Calculated properties

formula & space group & theory & result \\
\hline
Ca2CoNbO6 & P21/c & r2SCAN+U & rms displacement along one axis at 298 K (Ca) 0.081 Å; rms displacement along one axis at 298 K (Co) 0.049 Å; rms displacement along one axis at 298 K (Nb) 0.053 Å; rms displacement along one axis at 298 K (O) 0.074 Å \\
CsFe2Se3 & Cmcm & r2SCAN+rVV10 & rms displacement along one axis at 298 K (Cs) 0.151 Å; rms displacement along one axis at 298 K (Fe) 0.118 Å; rms displacement along one axis at 298 K (Se) 0.131 Å \\
melilite-type Ba2ZnGe2O7 & - & r²SCAN & rms displacement along one axis at 298 K (Ba) 0.093 Å; rms displacement along one axis at 298 K (Zn) 0.087 Å; rms displacement along one axis at 298 K (Ge) 0.077 Å; rms displacement along one axis at 298 K (O) 0.103 Å \\
body-centered cubic Na & - & r²SCAN & rms displacement along one axis at 298 K (Na) 0.280 Å \\